| Compound | Space group | Theory | States at the Fermi level [per eV per atom] |
|---|---|---|---|
| Hf₅Fe₄Pt | #123 | r2SCAN meta-GGA | 0.44 |
| Sc₈Rh₂Al | #44 | r2SCAN meta-GGA | 0.68 |
| EuAg₄In₈ | #139 | r2SCAN meta-GGA | 0.35 |
| DyS | Fm-3m | r2SCAN meta-GGA | 0.42 |
| Y₂ScAlN | #123 | r2SCAN meta-GGA | 0.48 |
| RuIrO₄ | #65 | r2SCAN meta-GGA | 0.35 |
| ZrFe₃ | #166 | r2SCAN meta-GGA | 0.41 |
| Ti₂FeGa₂ | #141 | r2SCAN meta-GGA | 0.17 |
| Cs3Tl2Br7 | I4/mmm | r2SCAN+rVV10 | 0.18 |
| CuNi₂S₄ | #65 | r2SCAN meta-GGA | 0.27 |
| PtRhTe₂ | #160 | r2SCAN+rVV10 | 0.54 |
| Sc₆MnCo₂ | #71 | r2SCAN meta-GGA | 0.90 |
| ZrMoB₂ | #38 | r2SCAN meta-GGA | 0.15 |
| YNiCuGa₂ | #119 | r2SCAN meta-GGA | 0.60 |
| Rb₂TlPuSe₄ | #10 | r2SCAN+rVV10 | 0.29 |
| Co3Pt | Pmmn | r2SCAN meta-GGA | 0.51 |